DFT results

PBE run on AlGa2ScO6 (R-3, rhombohedral), R-3 order with 100% unlike pairs finished: shear modulus (Hill average) = 83.05 GPa, Young's modulus (Hill average) = 218.1 GPa, highest zone-centre vibration of the computed cell = 698.6 cm⁻¹, energy relative to the R3 order = 11.32 meV/atom
PBE+D3(BJ) run on ordered WS0.5Se1.5 (P-3m1, trigonal) finished: shear modulus (Hill average) = 45.83 GPa, Young's modulus (Hill average) = 109.4 GPa, elastic constant C11 = 213.9 GPa, elastic constant C12 = 40.33 GPa, elastic constant C13 = 12.25 GPa
GFN1-xTB (tight binding) run on SnSi2 (I-4m2, tetragonal) finished: shear modulus (Hill average) = 29.48 GPa, Young's modulus (Hill average) = 78.13 GPa, elastic constant C11 = 118.8 GPa, elastic constant C12 = 41.38 GPa, elastic constant C13 = 60.80 GPa, elastic constant C33 = 107.1 GPa
MACE-MPA-0 (machine-learned potential) run on NiCoGeSi (Pmmm, orthorhombic) finished: shear modulus (Hill average) = 24.51 GPa, Young's modulus (Hill average) = 70.27 GPa, Poisson's ratio (Hill average) = 0.433, longitudinal speed of sound in a polycrystal = 5.183 km/s, transverse speed of sound in a polycrystal = 1.776 km/s, elastic Debye temperature = 265.1 K